First-principles data

According to RPBE, tetragonal Hf$_{2}$Bi (001) in I4/mmm, #139 (remark: relaxed again to a volume 8% larger than its try's) has a H adsorption energy (RPBE) of 0.08 eV, a N adsorption energy (RPBE) of -0.40 eV and a hydrogen adsorption energy minus nitrogen adsorption energy calculated with the RPBE functional of 0.48 eV.

According to RPBE, hexagonal Ti$_{4}$GeN$_{2}$ (10$\bar{1}$1) in P6$_{3}$/mmc, #194 (slab: large) has a H adsorption energy (RPBE) of -1.196 eV.

According to RPBE, orthorhombic BiCu$_{3}$S$_{4}$ (010) in Pmn2$_{1}$, #31 has a H adsorption energy (RPBE) of -0.32 eV.

According to RPBE, spinel Ni$_{2}$CoO$_{4}$ (100) in Fd$\bar{3}$m, #227 has a H adsorption energy (RPBE) of -0.83 eV.

According to RPBE, LaCu5Sn in P63/mmc has a H adsorption energy (RPBE) of -0.34 eV.

At the RPBE level, orthorhombic CaPd$_{6}$In$_{6}$ in Immm, #71 shows a H adsorption energy (RPBE) of -0.07 eV and a hydrogen adsorption energy minus sulfur adsorption energy calculated with the RPBE functional of 1.28 eV.

At the RPBE level, the (110) surface of Ni2Rh in Immm shows a H adsorption energy (RPBE) of -0.40 eV, an energy of adsorption of CH$_{3}$ (GGA-RPBE) of 0.90 eV and an E$_{ads}$(H) − E$_{ads}$(CH$_{3}$) (RPBE) of -1.30 eV.

At the RPBE level, the (201) surface of Sc3VN4 in Cmmm (slab: large) shows a H adsorption energy (RPBE) of 0.07 eV, a N adsorption energy (RPBE) of 1.27 eV and a hydrogen adsorption energy minus nitrogen adsorption energy calculated with the RPBE functional of -1.202 eV.

At the RPBE level, spinel manganese thiochromite (111) shows a H adsorption energy (RPBE) of 0.29 eV, an energy of adsorption of OH (GGA-RPBE) of -0.68 eV and an E$_{ads}$(H) − E$_{ads}$(OH) (RPBE) of 0.97 eV.

At the RPBE level, cubic Ta$_{2}$NbRe (110) in Fm$\bar{3}$m, #225 shows a H adsorption energy (RPBE) of -0.79 eV, a N adsorption energy (RPBE) of -2.07 eV and a hydrogen adsorption energy minus nitrogen adsorption energy calculated with the RPBE functional of 1.28 eV.

According to RPBE, Mg3Ag4In in R-3m has a H adsorption energy (RPBE) of 0.154 eV, an energy of adsorption of CO (GGA-RPBE) of -0.22 eV and an E$_{ads}$(H) − E$_{ads}$(CO) (RPBE) of 0.38 eV.

According to RPBE, cubic Ni$_{20}$Ga$_{3}$B$_{6}$ (111) in Fm$\bar{3}$m, #225 has a H adsorption energy (RPBE) of -0.57 eV.

According to RPBE, Ti3MoGa2 in P-3m1 (slab: large) (remark: −0.49 eV and −1.06 eV on other faces) has a H adsorption energy (RPBE) of -1.05 eV.

At the RPBE level, hexagonal BaAuSb in P6$_{3}$/mmc, #194 (remark: −0.19 eV on another face) shows a H adsorption energy (RPBE) of 0.159 eV.

According to RPBE, orthorhombic Ta$_{4}$GaC$_{2}$ (130) in Cmcm, #63 has a H adsorption energy (RPBE) of -0.99 eV.

According to RPBE, rhombohedral Y$_{3}$MnAu$_{5}$ (0001) in R$\bar{3}$, #148 (slab: large) has a H adsorption energy (RPBE) of -0.065 eV.

At the RPBE level, hexagonal ZnTi$_{3}$N$_{2}$ (10$\bar{1}$0) in P6$_{3}$/mmc, #194 (slab: large) shows a H adsorption energy (RPBE) of -0.833 eV.

According to RPBE, cubic Hf$_{2}$MoTl (110) in Fm$\bar{3}$m, #225 (slab: large) has a H adsorption energy (RPBE) of -0.88 eV, a N adsorption energy (RPBE) of -2.07 eV and a hydrogen adsorption energy minus nitrogen adsorption energy calculated with the RPBE functional of 1.19 eV.

According to RPBE, rhombohedral TiVO$_{3}$ (11$\bar{2}$0) in R3c, #161 has a H adsorption energy (RPBE) of -0.43 eV, a N adsorption energy (RPBE) of -0.67 eV and a hydrogen adsorption energy minus nitrogen adsorption energy calculated with the RPBE functional of 0.24 eV.

At the RPBE level, the (01$\bar{1}$2) facet of rhombohedral PtB (platinum monoboride) in R$\bar{3}$m, #166 shows a H adsorption energy (RPBE) of -0.451 eV, an energy of adsorption of CO (GGA-RPBE) of -0.99 eV and an E$_{ads}$(H) − E$_{ads}$(CO) (RPBE) of 0.54 eV.

At the RPBE level, tetragonal MnFe$_{3}$Al$_{4}$ (104) in P4/mmm, #123 shows a H adsorption energy (RPBE) of -0.50 eV, a S adsorption energy (RPBE) of -1.77 eV and a hydrogen adsorption energy minus sulfur adsorption energy calculated with the RPBE functional of 1.27 eV.

At the RPBE level, Heusler Co$_{2}$FeGa (110) shows a H adsorption energy (RPBE) of -0.64 eV, an energy of adsorption of CH$_{3}$ (GGA-RPBE) of 0.54 eV and an E$_{ads}$(H) − E$_{ads}$(CH$_{3}$) (RPBE) of -1.18 eV.

At the RPBE level, orthorhombic Y$_{2}$Zn$_{3}$Ge (011) in Pmc2$_{1}$, #26 shows a H adsorption energy (RPBE) of -0.59 eV, an energy of adsorption of NH$_{2}$ (GGA-RPBE) of -0.89 eV and an E$_{ads}$(H) − E$_{ads}$(NH$_{2}$) (RPBE) of 0.30 eV.

According to RPBE, the (001) facet of tetragonal Ni$_{2}$O(PO$_{4}$) in I4$_{1}$/amd, #141 has a H adsorption energy (RPBE) of -1.38 eV.

At the RPBE level, monoclinic Ti$_{6}$C$_{5}$ (131) in C2/m, #12 shows a H adsorption energy (RPBE) of -0.992 eV.

According to RPBE, rhombohedral Zr$_{3}$TiC$_{2}$ (0001) in R3m, #160 (slab: large) has a H adsorption energy (RPBE) of -1.22 eV, an energy of adsorption of OH (GGA-RPBE) of -2.445 eV and an E$_{ads}$(H) − E$_{ads}$(OH) (RPBE) of 1.22 eV.

At the RPBE level, the (10-10) surface of Zr5ZnSn3 in P63/mcm shows a H adsorption energy (RPBE) of -0.90 eV.

At the RPBE level, monoclinic InGa$_{2}$As$_{3}$ (010) in Cc, #9 shows a H adsorption energy (RPBE) of 0.58 eV.

At the RPBE level, orthorhombic Ca$_{3}$YTe$_{4}$ in Cmmm, #65 shows a H adsorption energy (RPBE) of -0.09 eV, a Cl adsorption energy (RPBE) of -2.27 eV and a hydrogen adsorption energy minus chlorine adsorption energy calculated with the RPBE functional of 2.18 eV.

According to RPBE, the (0001) surface of NbRh3Al2 in P-3m1 has a H adsorption energy (RPBE) of 0.04 eV, a S adsorption energy (RPBE) of -0.824 eV and a hydrogen adsorption energy minus sulfur adsorption energy calculated with the RPBE functional of 0.87 eV.

According to RPBE, rhombohedral Mo$_{15}$Se$_{19}$ (10$\bar{1}$4) in R$\bar{3}$c, #167 has a H adsorption energy (RPBE) of 0.39 eV, an energy of adsorption of OH (GGA-RPBE) of 0.25 eV and an E$_{ads}$(H) − E$_{ads}$(OH) (RPBE) of 0.14 eV.

According to RPBE, the (310) surface of Hf4ZrC5 in I4/m (slab: large) has a H adsorption energy (RPBE) of -0.42 eV.